Computed values

formula & system & method & remark & shift of the intensity-weighted mean energy of the oxygen K-edge absorption from the same atom's defect-free value, averaged across 16 sites [eV] & minimum signed shift among 16 sites of the O K-edge NEXAFS centroid from that of the same atom in the defect-free cell [eV] & shift in the center of gravity of the O K-edge absorption spectrum relative to the same atom in the defect-free structure, highest value among 16 sites [eV] & SD (1σ) of the shift in O K-edge XANES centroid energy over 16 sites [eV] \\
\hline
InGaZnO$_{4}$ (amorphous, low density, 5.24 g/cm³) & O atom (of those within 4 Å) whose 1s level changes most at an O vacancy (charge +2) & LAK with a full core hole on r2SCAN geometries & such values missed their lab check; a learned potential made the glass; most sites include a lasting rearrangement of the glass & -0.17 & -0.54 & 0.14 & 0.20 \\